AgIrS₂ (P6₃/mmc, hexagonal) by r2SCAN meta-GGA -> mean atomic volume 19.6 Å3/atom
Sr2Au3GaGe4 (P-4m2) by r2SCAN meta-GGA -> mean atomic volume 21.4 Å3/atom
Cu₄Ge₂Si₂Y₃ (Immm, orthorhombic) by r2SCAN meta-GGA -> mean atomic volume 17.1 Å3/atom
PdPt₆Rh₅ (Immm, orthorhombic) by r2SCAN meta-GGA -> mean atomic volume 14.7 Å3/atom
Co₂NiO₂₄P₆Ti₃ (R3, rhombohedral) by r²SCAN+U -> mean atomic volume 12.0 Å3/atom
AsSeSn₄Te₂ (P2/m, monoclinic) by r²SCAN+rVV10 -> mean atomic volume 28.0 Å3/atom
AgGaSr (P6₃/mmc, hexagonal) by r2SCAN meta-GGA -> mean atomic volume 25.9 Å3/atom
Mg16HfAl12 (R3m) by r2SCAN meta-GGA -> mean atomic volume 19.5 Å3/atom
Ru₃Ta₂Zn (P4/mmm, tetragonal) by r2SCAN meta-GGA -> mean atomic volume 15.0 Å3/atom
Pm₃S₆Tm (R3̄, rhombohedral) by r²SCAN+rVV10 -> mean atomic volume 26.8 Å3/atom
Ni₂Pt₂Rh₅ (C2/m, monoclinic) by r2SCAN meta-GGA -> mean atomic volume 13.6 Å3/atom
Mo₃NbW₂ (Imma, orthorhombic) by r2SCAN meta-GGA -> mean atomic volume 16.1 Å3/atom
Cs₂Er₂PuS₆ (C2/m, monoclinic) by r²SCAN+rVV10 -> mean atomic volume 30.4 Å3/atom
Mn₃S₈Ti₃ (R3̄m, rhombohedral) by r2SCAN meta-GGA -> mean atomic volume 19.3 Å3/atom
Pt2In14Ga3O8F15 (R-3) by r2SCAN meta-GGA -> mean atomic volume 15.9 Å3/atom
Li₃SmTe₃ (R3̄, rhombohedral) by r²SCAN+rVV10 -> mean atomic volume 28.0 Å3/atom